## Ir3Te8 (R-3)
r²SCAN results
ρ_calc: 9.668 g/cm³
average nearest-neighbor distance: 2.672 Å
a-axis length: 9.257 Å
cell length c: 11.09 Å
Te-site bond distance averaged over the first neighbor shell: 2.745 Å

## rhombohedral Al3In2N2Sb3 (R3m)
LDA results
E_form: 0.01 eV/atom

## trigonal BiCuIn2Sn (P3m1), using the AuIn2SnBi cell parameters
r²SCAN results
remark: without LO-TO splitting
maximum zone-center phonon frequency (no LO-TO splitting): 136 cm-1

## tetragonal ordered Mg0.2Zn0.8Se (I-4m2)
HSE results
B_0: 59 GPa

## tetragonal CaCuMg (P4/nmm)
MACE-MPA-0 (machine-learned potential) results
V/N: 23.7 Å³ per atom

## rhombohedral CdIn4P4Se (R3m)
SevenNet-0 (machine-learned potential) results
lowest ω_opt(Γ) (< 0 if imaginary): 30.67 cm-1

## tetragonal AgGaMg2Te4 (I-42m)
PET-OMat-S (machine-learned potential) results
lowest ω_opt(Γ) (< 0 if imaginary): 37.82 cm-1
lattice thermal conductivity (κ_xx + κ_yy + κ_zz)/3 at 300 K: 2.451 W m⁻¹ K⁻¹
κ_L (⊥ c, 300 K): 2.451 W m⁻¹ K⁻¹
lattice thermal conductivity κ_L along c at 300 K: 2.451 W m⁻¹ K⁻¹
isotopically pure lattice thermal conductivity κ_pure at 300 K, averaged over x, y and z: 2.484 W m⁻¹ K⁻¹

## tetragonal ordered Sc0.25Ga0.5Al0.25N (I-4)
RPA@r2SCAN results
E_form: -1.07 eV/atom

## tetragonal LaLu2Zn (P4mm)
PET-OMat-S (machine-learned potential) results
lowest ω_opt(Γ) (< 0 if imaginary): 68.29 cm-1

## Ag2Cd2I3Cl3 (Cm)
GGA-PBEsol results
remark: doubtful
hole effective mass (harmonic mean over directions): 0.727 m0

## RbKTl2Br2Cl2 (P2/m)
r2SCAN+SOC results
V/N: 35.9 Å³ per atom

## cubic AlLi3 (Fm-3m)
GGA-PBEsol results
V/N: 16.5 Å³ per atom